Computed values

(11-20)-oriented hexagonal NiPt surface in P-6m2, thickness t = 8.2 Å; vdW-DF-cx; work function: 5.00 eV
trigonal CoNiPd in P3m1; PBEsol; formation energy from the elements: 0.08 eV atom⁻¹
hexagonal MoS4Ta in P-6m2, Re_Mo center, 1-in-4 replacement; r2SCAN+rVV10; energy of substitution: 1.44 eV
cubic ordered Al0.75In0.25 in Pm-3m; PBEsol; density of states N(E) averaged over approximately EF ± 0.4 eV: 0.456 states/eV per atom
cubic ordered Hf0.5Zr0.5Mo2 in F-43m, vanadium dopant on a hafnium site, 1-in-4 replacement; PBE; density of states N(E) averaged over approximately EF ± 0.4 eV: 0.688 states/eV per atom
trigonal GaIn4N8Sc3 in P3m1; PBEsol; calculated widest gap in the density of states around EF: 0.852 eV; calculated energy separation between the highest filled and lowest empty states: 0.852 eV
TiNbO4 in Cmmm, (100) surface, 6.6 Å film; PBE (remark: doubtful: it includes the strain energy of another functional's geometry); surface formation energy: 0.38 J/m²
(110)-oriented tetragonal ordered Ta0.5Nb0.5Se4 surface in P422, thickness t = 12.5 Å; PBEsol (remark: doubtful); DOS at the Fermi level: 0.245 states/eV per atom
(100)-oriented orthorhombic ordered In0.5Al0.5N surface in Pna21, thickness t = 5.7 Å; LDA; valence band maximum below the vacuum level: 5.68 eV
InAl5N6 in R3, neutral Al vacancy (site 2 of 3), 24-atom cell; LDA; total magnetic moment per cell: 3 μ_B; largest atomic spin magnetic moment: 0.819 μ_B
orthorhombic CrMnSb2 in Pnnm, vanadium dopant on a chromium site, x_V = 25%; r2SCAN (remark: doubtful: the average over energy may be far from the value at the Fermi level itself, and can even change the other way); degree of spin polarisation around EF: 12.09 %
(100)-oriented tetragonal InN4ScY2 surface in I-4m2, thickness t = 7.2 Å; PBE0+D3(BJ); calculated Eg: 2.65 eV
RuNiSi4, (101) film, about 13 Å thick ({111} on the underlying cubic axes); vdW-DF-cx; density of states N(E) averaged over approximately EF ± 0.2 eV: 0.326 states/eV per atom
rhombohedral GaO3Y in R3c; LDA; me*: 0.46 mₑ
trigonal ordered GaTe0.5Se0.5 in P3m1, neutral V_Te center (site 2 of 2), 32-atom cell, μi = μi(pure element); PET-OMat-S (machine-learned potential) (remark: doubtful: it includes the strain energy of another functional's geometry); formation energy: 1.84 eV
(010)-oriented orthorhombic Au2GeK2Se4 surface in Fddd, thickness t = 14.0 Å; PBE; average nearest-neighbor distance: 2.631 angstrom; slab thickness between the outermost nuclei: 13.27 angstrom; shortest interatomic distance d_min: 2.400 angstrom